Q: What does HSE give for interstitial H in BiS2 (C2/m)?
A: The (+1/−1) CTL above the VBM is 1.37 eV and the (+1/−1) CTL below the CBM is 0.33 eV.

Q: What does r2SCAN+rVV10 with HSE06 band edges give for N<sub>Te</sub> in Cd<sub>3</sub>BeTe<sub>4</sub> (P-43m)?
A: The (0/−1) CTL above the VBM is 0.13 eV and the (0/−1) CTL below the CBM is 1.97 eV.

Task: estimate the r²SCAN result for interstitial F next to interstitial H in CaF2 (Fm-3m).
Answer: (+1/0) CTL above the VBM -0.29 eV and (0/−2) CTL above the VBM 5.78 eV

Q: What does HSE give for Li on Cd's site in Cu2CdGeSeS3 (Cm)?
A: The (0/−1) CTL above the VBM is 0.07 eV and the (0/−1) CTL below the CBM is 1.34 eV.

Task: estimate the r²SCAN result for the Ga<sub>As</sub>–N<sub>As</sub> pair in cubic GaAs.
Answer: (+1/0) CTL above the VBM -0.01 eV, (0/−1) CTL above the VBM 0.29 eV and (−1/−2) CTL above the VBM 0.61 eV

Q: What does HSE give for N<sub>O</sub> in Li<sub>2</sub>W<sub>2</sub>O<sub>7</sub> (P-1) (site 2i at 0.05 0.11 0.63)?
A: The (0/−1) CTL above the VBM is 2.31 eV and the (0/−1) CTL below the CBM is 2.80 eV.

Q: What does r2SCAN with HSE06 band edges give for Mg<sub>Li</sub> in beta-Li<sub>3</sub>TaO<sub>4</sub> (C2/c) (site 8f at 0.04 0.1 0.13) (remark: further charges may be stable)?
A: The (+1/0) CTL above the VBM is 4.85 eV and the (+1/0) CTL below the CBM is 1.36 eV.

Task: estimate the HSE result for Zr<sub>Y</sub> in YB<sub>3</sub>O<sub>6</sub> (Ibam).
Answer: (+1/0) CTL above the VBM 4.34 eV and (+1/0) CTL below the CBM 2.59 eV